First-principles data

an unsupported (010) nanosheet comprising 2 cationic layers of orthorhombic Pca21-ZrO₂ (polar axis: c, surface substitution: one O by 2 F, substitutions per face: 2, cell area: 27 Å²) was studied in one-shot HSE06 on r²SCAN+rVV10 orbitals and geometries (remark: not checked against measurements; the bare film is only metastable; it may have no barrier to the lower form; only metastable), where its IE shift vs. bare film (from bulk E_v, avg. of both faces) equals 2.72 eV.

Within one-shot HSE06 on r²SCAN+rVV10 orbitals and geometries, a free-standing (111) film of 5 cation layers cut from monoclinic (P21/c) Hf0.5Zr0.5O2 (Hf and Zr in alternate planes, with 3 HCl taken up on each face per 49 Å² cell) (remark: not checked against measurements; sensitive to the arrangement of H) is found to have an IE shift vs. bare film (from bulk E_v, avg. of both faces) of 1.77 eV.